Simulation summary

* amorphous-phase InGaZnO4, O atom (bonded to 1 In, 1 Ga and 1 Zn; 3.97 Å from the defect) at interstitial H (charge -1; as H on metal; nearest metals In at 1.8 Å, In at 2.0 Å, Ga at 2.7 Å, Zn at 2.7 Å and Zn at 3.0 Å): DFT-r2SCAN (remark: not checked against measurements; a learned potential made the glass; usually not the lowest form at this charge; includes a lasting rearrangement of the glass; without the cell's charged background, about 0.2 eV higher per unit of positive charge; with the core hole its sign may differ) initial-state O 1s binding energy relative to the average for oxygen in the defect-free film -0.04 eV, initial-state oxygen 1s core-electron binding energy minus that of the same atom without the defect -0.09 eV